Calculated properties

## Si(100)-(2×1):H with one H per dimer atom versus amorphous SiO₂ with 4.1 OH nm⁻², initial uptake of bis(cyclopentadienyl)dimethylhafnium with no inhibitor, precursor pressure at the surface 10 Pa
transition-state theory on rev-vdW-DF2//r2SCAN+rVV10 (no better than guessing on published processes) results
remark: this method missed its lab check on sticking probabilities; first steps on ideal surfaces, not a film's selectivity; one patch of a glass that a learned potential made; the slab has a lower form; this approach missed its lab check on selectivity
log10 of the ratio of the uptake rate on H-terminated Si to that on SiO₂ at 150 °C: -11.9
log10 of the ratio of the uptake rate on H-terminated Si to that on SiO₂ at 250 °C: -10.8
log10 of the ratio of the uptake rate on H-terminated Si to that on SiO₂ at 350 °C: -9.7